1. SiC in P63mc, interstitial H at the C core of the basal 90° Shockley partial, 4H polytype, Burgers vector 1/3⟨1-100⟩, line along ⟨11-20⟩, glide plane (0001), core structure: glide set, with the double-period reconstruction, one defect per 12.3 Å of line: r²SCAN H nearest-neighbour distance at the dislocation core (q = 0) 1.09 angstrom, Löwdin Q(H), core site, charge state 0 0.17 e, Hirshfeld magnetic moment of H at the dislocation core in charge state 0 0.02 μ_B, distance of the lowest-energy site from the dislocation core centre, charge state 0 1.4 angstrom, excess Voronoi volume of its most stable site in the clean dislocation core, for charge state 0 -0.9 %
2. gaseous Cu(acac)(PH3), name: (acetylacetonato)(phosphine)copper: ωB97M-V without VV10//ωB97X-D3(BJ) permanent dipole moment 2.25 D
3. clean Ge(001)-2×1, strained by −3.0% in its plane, neutral Si atom on Ge's site, 1.20 nm² cell: r2SCAN+rVV10 (remark: this method missed its lab check) ΔE_seg (L9 → L1, surface layer), <0 favourable 0.23 eV, segregation energy from the ninth to the second atomic layer, negative if favourable 0.03 eV, segregation energy from the ninth to the third atomic layer (between the dimer rows), negative if favourable 0.02 eV, E(layer 3, under a dimer row) − E(layer 9) -0.01 eV, E(layer 4, between dimer rows) − E(layer 9) 0.04 eV, segregation energy from the ninth to the fourth atomic layer (under a dimer row), negative if favourable -0.02 eV
4. beta-Ga2O3 in C2/m, Co replacing Ga, charge +1, spin 1/2, on the Ga site with 6 O at a mean 2.00 Å, about Cs symmetry, nucleus: O with 1 Co at 1.90 Å and 3 Ga at 1.90 to 2.13 Å, 1.9 Å from the atom with the most spin: HSE isotropic part of the ¹⁷O hyperfine tensor 1.09 MHz, ¹⁷O axial hyperfine parameter b with A∥ = a + 2b 7.85 MHz, ¹⁷O CQ -4.48 MHz, electric field gradient asymmetry parameter 0.84, Voronoi spin population of the atom -0.034 electrons, s-orbital spin population in the atom's PAW sphere -0.001 electrons
5. Ta6Zn7 in R-3m, r2SCAN structure: LAK ρ₀λ product along a (constant mean free path approximation) 39.2 ×10⁻¹⁶ Ω m², product of bulk resistivity and electron mean free path for current along c, with constant mean free path 21.4 ×10⁻¹⁶ Ω m², constant-mean-free-path ρλ (harmonic mean over the three principal axes) 30.7 ×10⁻¹⁶ Ω m²
6. the reactant complex of the gas-phase silylation MoI4 + SiH4 → Mo(SiH3)I3 + HI, triplet: ωB97X-D3(BJ) entropy with respect to the infinitely separated reactants (298 K, 1 bar) -90.9 J/(mol K), sum of Hirshfeld charges on the atoms of the first reactant 0.06 e, spin density summed over the first reactant's atoms 2.00
7. the gas-phase dissociative electron attachment e⁻ + Se(NHMe)2 → Se(NHMe) + NHMe⁻: B2GP-PLYP-D3(BJ)//ωB97X-D3(BJ) (remark: not checked against measurements) 0 K thermochemical limit for the reaction 1.69 eV
8. β-Si3N4(0001) with 6.0 NH2 and 6.0 NH per nm², band of the antisymmetric Si-C stretch of CH3 bonded to Si (mixed with the rock of CH3 bonded to Si; one mode per cell) at the reacting site after the step N-H* + SiMe3Cl → N-SiMe3* + HCl, 1.5 nm² cell: rev-vdW-DF2 (remark: the product may have lower forms) average interatomic distance in the bonds that stretch 1.884 angstrom